monoclinic NaH2PO4 in P21/c, #14 by PET-MAD corrected by r2SCAN, by classical dynamics (remark: an upper limit) -> log10 of the Na tracer diffusion coefficient (or its upper bound) at 600 K with 2% Na vacancies, from MD with a DFT-corrected potential -7.15 cm²/s, log₁₀ of the 600 K Na ionic conductivity σ (Na vacancy fraction 2%, may be an upper limit) -2.60 log₁₀ of S/cm
tetragonal Na3TaS4 in P-421c, #114, element: Na, temperature: 600, vacancies: 2 by PET-MAD corrected by r2SCAN, by classical dynamics -> log10 of the Na tracer diffusion coefficient (or its upper bound) at 600 K with 2% Na vacancies, from MD with a DFT-corrected potential -5.53 cm²/s, log₁₀ of the 600 K Na ionic conductivity σ (Na vacancy fraction 2%, may be an upper limit) -0.44 log₁₀ of S/cm, Arrhenius barrier E_act for Na diffusion at a vacancy fraction of 2% on Na sites, by MD with a DFT-corrected force field 0.08 eV
tetragonal Na10TaW2SbS16 in I-4, #82, element: Na, temperature: 600, vacancies: 2 by PET-MAD corrected by r2SCAN, by classical dynamics -> log10 of the Na tracer diffusion coefficient (or its upper bound) at 600 K with 2% Na vacancies, from MD with a DFT-corrected potential -4.69 cm²/s, log₁₀ of the 600 K Na ionic conductivity σ (Na vacancy fraction 2%, may be an upper limit) 0.17 log₁₀ of S/cm, Arrhenius barrier E_act for Na diffusion at a vacancy fraction of 2% on Na sites, by MD with a DFT-corrected force field 0.18 eV